Sr7Au3 [P63mc] was studied in DFT-r2SCAN, where its elastic stiffness constant C11 equals 36.1 GPa, its elastic stiffness constant C12 equals 20.6 GPa, its elastic stiffness constant C13 equals 15.4 GPa, its elastic stiffness constant C33 equals 32.4 GPa and its elastic stiffness constant C44 equals 7.3 GPa.
MgCrF4 [C2/c] was studied in r2SCAN+U, where its elastic stiffness constant C44 equals 35.4 GPa, its elastic stiffness constant C55 equals 57.7 GPa, its elastic stiffness constant C66 equals 23.9 GPa, its elastic stiffness constant C15 equals -1.8 GPa, its elastic stiffness constant C25 equals 4.2 GPa and its elastic stiffness constant C35 equals 18.3 GPa.